Calculated properties

Compound; Space group; System; Method; Result
Sc3SbS6; #12; -; r2SCAN meta-GGA; "Wulff-averaged surface energy 0.35 J/m²; Wulff area fraction of the main facet family 36 %; flatness of the equilibrium crystal shape 1.79; elongation ratio of the Wulff shape 1.04; equilibrium morphology sphericity 0.81; formation energy of a 5 nm nanoparticle -1.605 eV/atom"
AlTaO4 (aluminum tantalate); #12; -; HSE06 hybrid DFT; calculated direct band gap 6.11 eV
CuGaSiTe4; I-4; -; HSE06 hybrid DFT; calculated band-gap energy 1.5 eV
La4NiAg; #216; -; r2SCAN meta-GGA; magnetic moment 0.0 Bohr magnetons per atom
MgGaBr3; #62; -; HSE06 hybrid DFT; calculated direct band gap 4.04 eV
PdGeSb; #198; -; r2SCAN meta-GGA; ΔHf -0.2 eV/atom
KBa7Bi3Te3; #146; -; HSE06 hybrid DFT; "calculated direct band gap 1.59 eV; calculated E_gap with SO coupling 1.14 eV"
half-Heusler TiCoSb; F-43m; (110) surface; the study of adsorption in HSE06 (starting from r2SCAN+rVV10's structures); E_ads(H) from HSE06 -2.55 eV
Rb4Li8Bi3; #164; -; r2SCAN+rVV10; magnetic moment 0.0 Bohr magnetons per atom
rock-salt lanthanum monoxide; -; -; r2SCAN meta-GGA; "crystal density 7.54 g/cm^3; energy relative to the most stable decomposition products 13 meV atom⁻¹; cohesion energy 6.44 eV/atom; N(EF) 0.52 per eV per atom"
Na26ScNb7O32; #1; -; HSE06 hybrid DFT; calculated direct band gap 4.37 eV
CrTc9As19Te(10-1); #6; -; RPBE; "energy of adsorption of OH (GGA-RPBE) 0.06 eV; DFT-RPBE adsorption energy of atomic hydrogen minus that of OH 0.03 eV"
Ba2GaTaO6; #225; -; HSE06 hybrid DFT; V/N 13 Å3/atom
CdZnAsCl; #33; -; HSE06 hybrid DFT; calculated band-gap energy 2.0 eV
Na2Mg2OS2; #139; -; HSE06 hybrid DFT; calculated band-gap energy 4.5 eV
Ca6CoVN6; #146; -; r2SCAN meta-GGA; calculated band-gap energy 0.3 eV
Pt4Si; Cmmm; (110) surface; r2SCAN meta-GGA; surface energy σ 1.7 J/m²
cubic calcium metasilicate perovskite; -; -; r2SCAN meta-GGA; "shear modulus μ 171 GPa; E-modulus 416 GPa"
Li2Ba2Mg2Al2GeSiN8; #1; -; PBEsol, at the ground state's structure; estimated EC − E_5d(Ce³⁺) 0.93 eV
MgB2O4 (magnesium metaborate); #4; -; r2SCAN meta-GGA; calculated band-gap energy 7.2 eV
Ni9AlSi2; #164; -; r2SCAN meta-GGA; "crystal density 8.00 g/cm^3; energy relative to the most stable decomposition products 4 meV atom⁻¹; cohesion energy 5.00 eV/atom; N(EF) 0.61 per eV per atom"
V7Mn6Fe2; P2/m; (101) surface; r2SCAN meta-GGA; surface energy σ 2.4 J/m²
BaPt4CdB2; #121; -; r2SCAN meta-GGA; compression modulus 111 GPa
Ba2YCu4O8; Cmmm; -; r2SCAN meta-GGA; "shear modulus μ 50 GPa; E-modulus 132 GPa"